Calculated properties

La₃TaO₇ (Cmmm) / HSE06@PBE / theoretical smallest direct gap: 5.501 eV; vs measured: La3TaO7 (orthorhombic weberite, Cmcm): band gap 4.6 eV
BaHfO₂S (P4/mmm) / DFT (PBEsol) (remark: doubtful) / hole mass (harmonic mean over directions): 1.450 m_e
Ge₃As₄ (P4̄3m) / r²SCAN+SOC / Poisson's ratio (Hill average): 0.239 / longitudinal speed of sound in a polycrystal: 4.430 km/s / transverse speed of sound in a polycrystal: 2.593 km/s / elastic Debye temperature: 299.7 K
ordered Ba₀.₅Sr₀.₅VS₃ (P6̄m2) / DFT (PBE) / volume: 21.8 Å³/atom